[r²SCAN] TiNb2O7 [P-1, #2], elements: metals: ΔE for the lowest-energy site swap of two unlike atoms = -0.13 eV
[r²SCAN] ThSnN [P4/nmm, #129]: E_form = -1.36 eV atom⁻¹
[r2SCAN+rVV10] (CS2)(S12) [R-3m, #166]: E_form = 0.07 eV atom⁻¹
[r2SCAN-L] Ba2Pt3Ag6Cd8 [R-3m]: net magnetic moment μ = 0.00 μ_B/atom
[r2SCAN+rVV10] TlBi15O8F32 [P1, #1], (1-11) surface: surface energy σ = 0.50 J m-2
[HSE06] BaSrMg2Ta2N6 [P21/m]: calculated band gap = 2.70 eV
[the study of a defect (r2SCAN+rVV10, against HSE06's band edges)] BaAgTeF [P4/nmm, #129], H_i center: E_f(defect) at EF = (EV + EC)/2 for the most favorable chemical potentials = 2.28 eV, formation energy of interstitial H⁺ with the Fermi level at the valence band maximum = 1.31 eV
[r²SCAN] ZnS2 [Pa-3, #205], (201) surface: surface energy σ = 0.43 J m-2
[r²SCAN] Co3GaB [Pm-3m, #221], (100) surface: surface energy σ = 1.83 J m-2
[r2SCAN+rVV10] NaTh2Ga2Ge2N2 [R-3m, #166]: E_form = -0.96 eV atom⁻¹
[r²SCAN] PrPtSn [P-62m, #189], (20-21) surface: surface energy σ = 1.10 J m-2
[r²SCAN] Fe2CoSn3 [Cmmm, #65]: net magnetic moment μ = 1.11 μ_B/atom
[r²SCAN] Ca2UN3 [C2/m, #12]: density ρ = 6.66 g/cc, energy above the convex hull of competing phases = -52 meV atom⁻¹, atomisation energy per atom = 5.58 eV atom⁻¹
[r²SCAN] Cu9Te [P4/nmm]: cell volume per atom = 13.8 A^3/atom
[r²SCAN] TiRu2OsAl2 [P-3m1, #164], (11-20) surface: ΔE_ads of undissociated N2 at the r²SCAN level = -1.66 eV
[r²SCAN] Ti2RuAg2 [I4/mmm, #139]: compression modulus = 135 GPa
[r²SCAN] CaZr20Nb6N27 [C2/m]: cell volume per atom = 11.8 A^3/atom
[r2SCAN+U] La2MnHfO6 [P2_1/c, #14]: compression modulus = 152 GPa
[r²SCAN] Ni2InGa [P63/mmc]: density ρ = 8.81 g/cc, energy above the convex hull of competing phases = 21 meV atom⁻¹, atomisation energy per atom = 3.93 eV atom⁻¹, electronic DOS g(EF) = 0.43 per eV per atom
[r²SCAN] wurtz-kesterite Cu2ZnSiS4, (032) surface (remark: may be polar): surface energy σ = 0.49 J m-2
[r²SCAN] Te20O41 [P1, #1]: energy above the convex hull of competing phases = 22 meV atom⁻¹, atomisation energy per atom = 3.68 eV atom⁻¹
[HSE06] Hf3SiS8 [C2/m]: calculated minimum direct band gap = 2.04 eV, calculated SOC-corrected band gap = 2.02 eV
[r²SCAN] Ti2Ge [P4/nmm, #129]: density ρ = 5.72 g/cc, energy above the convex hull of competing phases = 25 meV atom⁻¹, atomisation energy per atom = 5.06 eV atom⁻¹, electronic DOS g(EF) = 0.64 per eV per atom
[r²SCAN] HgW2Se2S2 [P-3m1, #164]: E_form = -0.63 eV atom⁻¹